IrSbTe (100) surface (Pca21), t_film = 6.4 Å
functional: revPBE
valence band maximum below the vacuum level: 4.8 eV